{"compound": "rutile (TiO₂)", "system": "cobalt incorporated on the titanium sublattice, charge -1, spin 2, about D2h symmetry, nucleus: O with 3 Ti at 1.94 to 1.99 Å, 4.5 Å from the atom with the most spin, mean of 2 alike", "method": "PBEsol on HSE06 geometries", "remark": "the ground state is unsure; the sign means little, as η is near 1", "nuclear quadrupole coupling constant of ¹⁷O [MHz]": 1.05}
{"compound": "H-terminated 4H-SiC(0001) (one H per surface Si atom)", "system": "etch step (*C)3Si• + C2F6(g) → (*C)3SiF + CF3(CF2)(g) (the dangling bond taking F from C2F6), cell area 0.98 nm²", "method": "transition-state theory on rev-vdW-DF2//r2SCAN+rVV10", "remark": "r2SCAN+rVV10 missed its lab check on barriers; on the hexagonally stacked one of this polytype's two terraces; semilocal DFT tends to lower or remove radicals' barriers", "log10 of the reaction rate per free site in s⁻¹ from the gas phase at 1 Torr and 25 °C": -7.4, "log10 of the reaction rate per free site in s⁻¹ from the gas phase at 1 Torr and 250 °C": -3.3, "log10 of the reaction rate per free site in s⁻¹ from the gas phase at 1 Torr and 600 °C": -0.9, "log₁₀[k(25 °C)/s⁻¹] for reaction from the adsorbed complex": 1.2, "log₁₀[k(250 °C)/s⁻¹] for reaction from the adsorbed complex": 6.1}
{"compound": "dissociation of Rh(acac)3* into Rh(acac)2* and acac* on Rh(211) with 11.2 preadsorbed B atoms per nm²", "system": "1.78 nm² cell, acac: acetylacetonate", "method": "rev-vdW-DF2", "remark": "this method missed its lab check on clean surfaces' barriers; DFT didn't follow the whole path; the clean surface's value is doubtful", "E_TS(covered) − E_TS(clean), both relative to the gas phase [eV]": 0.49}
{"compound": "Hf at the Ru(0001)/β-Si₃N₄(0001) coincidence interface", "system": "area per solute 1.58 nm², supercell with 25:3 surface cells, rotation angle 30°, in-plane strains in Si₃N₄ of 2.6% and 2.6%", "method": "r2SCAN meta-GGA", "remark": "this method missed its lab check; an idealized interface, with no sites tried inside the Si3N4; the fracture surfaces are metastable; includes a transfer of charge that parted faces wouldn't have", "change in ideal work of separation per segregant atom, Rice-Wang thermodynamic model, segregant on the Si₃N₄ fracture surface (negative if embrittling) [eV]": 0.35, "ΔW_sep (solute on the Si₃N₄ fracture surface) [J/m²]": 0.04}
{"compound": "amorphous In-Zn oxide (In:Zn = 1:3)", "system": "O atom (bonded to 4 Zn at 1.93 to 2.00 Å), defect-free, quenched sample 7", "method": "r2SCAN with semicore states", "remark": "such values missed their lab check; a learned potential made the glass", "C_Q(¹⁷O) [MHz]": -1.57}
{"compound": "decomposition of surface-bound SiH₂Cl₂ to surface-bound SiH₂Cl and Cl on Si-terminated PtSi(011) (b < a < c) bearing an Pt precoverage of 17.7 per nm²", "system": "supercell area of 1.58 nm²", "method": "harmonic transition-state theory on r2SCAN+rVV10//rev-vdW-DF2", "remark": "the same calculation in rev-vdW-DF2 missed its lab check on clean surfaces' barriers; an adsorbed state may be short-lived; it may split as it lands; the path may rise further; only an estimate, as no saddle converged; further bonds break past the saddle", "log10(k_1/s⁻¹), forward step, T = 200 °C": 10.8, "log10(k_1/s⁻¹), forward step, T = 300 °C": 11.1, "log10(k_1/s⁻¹), forward step, T = 400 °C": 11.3}
{"compound": "a-InGaZnO₄ (6.9 OH/nm²)", "system": "band of the O-H stretch of weakly hydrogen-bonded OH bonded to Ga (one mode per cell) at the reacting site before the step O-H* + SiH3(NiPr2) → O-SiH3* + HNiPr2, 1.2 nm² surface cell", "method": "r2SCAN+rVV10", "remark": "not checked against measurements; one small patch, and a learned potential made the glass", "out-of-plane IR intensity per cell [km/mol]": 0.8}
{"compound": "wurtzite AlN", "space_group": "P63mc", "system": "Tc on Al's site, charge +1, spin 1/2, about Cs symmetry, nucleus: Tc with 4 N at 1.90 to 2.07 Å, part of the defect and with the most spin", "method": "PBEsol on HSE06 geometries", "remark": "not checked against measurements", "C_Q(⁹⁹Tc) [MHz]": -40.7}
{"compound": "elementary step SiHCl₃* → SiCl₃* + H* on δ-phase Ni₂Si(100) in the b < a < c axis setting (Ni termination) with Cl pre-adsorbed at 5.7 per nm²", "system": "supercell area of 1.05 nm²", "method": "harmonic transition-state theory on rev-vdW-DF2", "remark": "this method missed its lab check on clean surfaces' barriers; may be too fast, as any rise to the separated fragments isn't counted", "log10(k_1/s⁻¹), forward step, T = 200 °C": 11.2, "log10(k_1/s⁻¹), forward step, T = 300 °C": 11.5, "log10(k_1/s⁻¹), forward step, T = 400 °C": 11.8, "decadic logarithm of the reactive sticking coefficient at 300 °C in the absence of blocking by the layer": 0.0}
{"compound": "WF₆ on Si-terminated tetragonal WSi₂(112) in the presence of preadsorbed tungsten (18.5 × 10¹⁴ atoms/cm²)", "system": "supercell area of 1.24 nm²", "method": "rev-vdW-DF2", "remark": "this method missed its lab check on clean surfaces; an adsorbed state may be short-lived; it may split as it lands; the layer is metastable", "chemisorption or physisorption energy (negative if bound) [eV]": -4.60}
{"compound": "cubic InP", "space_group": "No. 216", "system": "mercury incorporated on the indium sublattice, charge -1, atom: P with 3 In at 2.53 Å and 1 Hg at 2.54 Å, 2.5 Å from the defect", "method": "r2SCAN meta-GGA", "ground-state Bader charge of P [e]": -0.71, "defect-induced change in the Bader charge on phosphorus [e]": 0.11}
{"compound": "silyl-transfer reaction PtCl₂(CO)₂ + Si₂Cl₆ → Pt(SiCl₃)Cl(CO)₂ + SiCl₄ in the gas phase", "method": "ωB97X-D3(BJ)", "singlet TS entropy relative to isolated reactants (T = 298 K, p = 1 bar) [J/(mol K)]": -200.4, "ZPE correction to the singlet barrier height measured from the isolated reactants [kJ mol⁻¹]": 1.1}
{"compound": "amorphous In-Ga-Zn oxide (In:Ga:Zn = 3:2:1)", "system": "In atom (bonded to 5 O; 3.91 Å from the defect) at interstitial H (charge -1; as H on metal; nearest metals Ga at 1.6 Å, Zn at 1.8 Å, Ga at 2.9 Å, Ga at 3.2 Å and In at 3.4 Å)", "method": "r2SCAN meta-GGA", "remark": "such values missed their lab check, which had only other elements; a learned potential made the glass; usually not the lowest form at this charge", "¹¹⁵In quadrupolar coupling constant C_Q [MHz]": 205, "EFG asymmetry parameter η": 0.85}
{"compound": "vapor-phase ligand metathesis of WH₃(O)Cl with AlH₃ giving WH₄(O) and AlH₂Cl", "method": "collision-limit rate theory on ωB97M-V//ωB97X-D3(BJ)", "remark": "not checked against measurements; no saddle was found, and the real rate may be far lower; the pair may be trapped as a complex", "decadic logarithm of an upper limit on the reaction rate constant in cm³ per molecule per second at 100 °C in the high-pressure limit": -12.6, "decadic logarithm of an upper limit on the reaction rate constant in cm³ per molecule per second at 200 °C in the high-pressure limit": -11.7, "decadic logarithm of an upper limit on the reaction rate constant in cm³ per molecule per second at 300 °C in the high-pressure limit": -11.1, "decadic logarithm of an upper limit on the reaction rate constant in cm³ per molecule per second at 400 °C in the high-pressure limit": -10.7}
{"compound": "Ba,Ta-codoped polar orthorhombic Hf₀.₅Zr₀.₅O₂ (Pca2₁) with 3.12% Ba and 6.25% Ta on the cation sites", "system": "fully relaxed, single Zr₁₅Hf₁₄Ta₂BaO₆₄ SQS", "method": "r2SCAN+rVV10", "effective coordination number around Ta": 6.7, "mean bond length around Ta [Å]": 2.050, "effective coordination number around Hf": 6.7, "mean bond length around Hf [Å]": 2.133, "effective coordination number around Zr": 6.7, "mean bond length around Zr [Å]": 2.145}
{"compound": "clean RuAl(110)", "system": "C atom (bonded to O and 2 C) of intact adsorbed phenol, 1.00 nm⁻² coverage", "method": "RPBE ΔSCF on r2SCAN+rVV10 geometries", "remark": "not checked against measurements", "core-level C 1s binding-energy shift (relative to C bonded to O and 2 C in gaseous phenol, after adding the adsorbate-free surface's work function) [eV]": -1.58}
{"compound": "SiH₃–H bond-breaking step SiH₄* → SiH₃* + H* on Si-terminated Mo₃Si(110) with 3.7 N(CH₃)₂ nm⁻² preadsorbed", "system": "supercell area of 1.35 nm²", "method": "RPBE//rev-vdW-DF2", "remark": "the layer rearranges into a higher form than its reference, and a lower one may exist; the search may have missed a lower arrangement of the layer; the top lies below the separated reactants or products", "activation barrier relative to the adsorbed reactant [eV]": 0.42, "reverse barrier referenced to the products adsorbed separately [eV]": -0.21, "saddle-point energy with respect to the gaseous reactant [eV]": 0.07, "E_TS(covered) − E_TS(clean), both relative to the gas phase [eV]": 0.70}
{"compound": "In-Ga-O in the amorphous phase (In:Ga at. ratio 1:1)", "system": "O vacancy holding one H (charge 0; as H on metal; the missing O was bonded to 1 In and 2 Ga; nearest metals Ga at 1.8 Å, In at 2.1 Å, Ga at 2.8 Å, In at 3.5 Å and Ga at 3.7 Å)", "method": "HSE06 on r2SCAN geometries", "remark": "not checked against measurements; a learned potential made the glass; it may ionize in a larger cell; this form is never the stable one in HSE06", "rms width of the whole ESR spectrum from In, Ga and H hyperfine coupling [mT]": 145.8, "rms EPR linewidth ΔB_rms (whole pattern, In, Ga and H hyperfine structure, top-contributing nucleus left out) [mT]": 15.9, "spin-density participation ratio normalised to a cell of about 180 atoms": 0.020}
{"compound": "benzotriazole adsorbed on bare monoclinic HfO2(-111)", "system": "coverage 0.76 per nm², reacted: split into C6H4N3 (on Hf) and H (on O), 1 N-H bond opened", "method": "RPBE-D3//r2SCAN+rVV10", "remark": "other products may be lower", "adsorption energy of the reacted state relative to the gas-phase molecule (negative if exothermic) [eV]": -2.05}
{"compound": "α-cristobalite SiO₂(101) surface with 4.9 single silanol groups per nm²", "system": "band of the Hf-O stretch of OH bonded to Hf (mixed with the bend of OH bonded to Hf; one mode per cell) at the reacting site after the step Hf-O-H* + SiMe3(NMe2) → Hf-O-SiMe3* + HNMe2 (earlier: HfCl4 binds at O-H and loses Cl as HCl, then H2O replaces the grafted group's Cl with OH, releasing HCl (three times)), 1.6 nm² surface cell", "method": "rev-vdW-DF2", "remark": "another conformer than in r2SCAN+rVV10; the product may have lower forms", "mean bond distance of the stretching bonds [Å]": 1.999}
{"compound": "HF₂⁻ attack on the Si-O bond of Si(OH)₂-O in the Si(OH)₂O(SiH₂O)₄ ring, a cluster model of SiO₂, in water", "system": "extra explicit waters: 3, etchant: 1 M, mechanism: associative", "method": "ωB97M-V/SMD//B3LYP-D4", "remark": "this method missed its lab check; no saddle was found, so a constrained structure stands in for it", "E_elec(TS2, Si–O breaking and H transfer) − E_elec(separated reactants) [kJ mol⁻¹]": -25.9}
{"compound": "otherwise H-covered Ge(001)-2×1", "system": "reaction SiH3Cl(g) → SiH3* + Cl* (dissociative adsorption; SiH3 goes to the Ge atom and Cl to the Sn atom) at the two atoms of one dimer (bare Ge and bare Sn), 2.56 nm² cell", "method": "transition-state theory on r2SCAN+rVV10", "remark": "this method missed its lab check on barriers; a lower path may exist", "log10 of the reaction rate per free site in s⁻¹ from the gas at 1 Torr and 300 °C": 0.0, "log10 of the reaction rate per free site in s⁻¹ from the gas at 1 Torr and 400 °C": 0.4, "log10 of the reaction rate per free site in s⁻¹ from the gas at 1 Torr and 500 °C": 0.6, "lg(k/s⁻¹), adsorbed state → TS, at 300 °C": 7.0, "lg(k/s⁻¹), adsorbed state → TS, at 400 °C": 7.8, "lg(k/s⁻¹), adsorbed state → TS, at 500 °C": 8.4}
{"compound": "one O atom on free-standing graphene with a single C vacancy whose 3 rim atoms are replaced by N", "method": "r2SCAN+rVV10", "remark": "r2SCAN+rVV10 missed the one such barrier measured; bonds of the sheet break open", "activation energy for crossing the sheet from the site where it lands [eV]": 2.49, "relative energy ΔE at the permeation TS (vs. free atom) [eV]": -0.40, "energy of the penetration transition state referenced to ½ O₂ [eV]": 2.41, "saddle-point energy for passage through the sheet, relative to the pristine-sheet adatom [eV]": 1.40}
{"compound": "transition state of the gas-phase abstraction Co(acac)2 + O → Co(CH3C(O)CHC(CH2)O)(acac) + OH", "system": "quartet path; acac: acetylacetonate", "method": "ωB97X-D3(BJ)", "breaking carbon–hydrogen bond distance [Å]": 1.32, "Mayer bond order of the breaking C–H bond": 0.55, "forming O–H bond length [Å]": 1.25, "Mayer bond order of the developing oxygen–hydrogen bond": 0.43}